First-principles data

Within r²SCAN, carbon interstitial in an asymmetric Σ27 CSL boundary of fcc iridium, misorientation angle 35.4°, boundary planes (1 -4 1)/(-11 -4 5) (site ranked 3 of 148 by stability with a machine-learned interatomic potential (1 = most stable), 1.06 solute atoms/nm²) (remark: the solute changed the boundary's structure) is found to have a shortest carbon-iridium distance of 1.91 Å, a Bader partial charge on the C solute of -0.47 e and an atomic volume of the C solute (Voronoi) of 12.4 Å³.